DFT results

- Hf2ZrTaCo8 (R3m): r²SCAN abs(CQ) for Ta 59.7 MHz, position of the highest-frequency peak in the tantalum NQR spectrum 12.8 MHz
- SrCuScSe3 (Cmcm): r²SCAN abs(CQ) for Cu 3.86 MHz, position of the highest-frequency peak in the copper NQR spectrum 2.02 MHz, Vzz(Sc) 0.71 ×10²¹ V/m², asymmetry parameter η of the Sc EFG tensor 0.20, abs(CQ) for Sc 3.76 MHz, position of the highest-frequency peak in the scandium NQR spectrum 0.803 MHz